First-principles data

Fe5Co4Pd [P4/m] by PBEsol+DMFT → largest lasting moment of a d shell in the paramagnet 2.535 μB, largest instantaneous moment of a d shell 2.757 μB
Ni2CoRu [R-3m, No. 166] by PBEsol+DMFT → largest lasting moment of a d shell in the paramagnet 0.986 μB, largest instantaneous moment of a d shell 1.681 μB, mass enhancement of the quasiparticles 2.300
hexagonal tungsten trioxide [P6/mmm, No. 191], copper-for-tungsten substitution, with 16.7% copper by PBEsol+DMFT → largest lasting moment of a d shell in the paramagnet 0.022 μB, largest instantaneous moment of a d shell 0.859 μB
NiCa2Te4O10Cl2 [P-1, No. 2] by PBEsol+DMFT → largest lasting moment of a d shell in the paramagnet 1.865 μB, largest instantaneous moment of a d shell 1.901 μB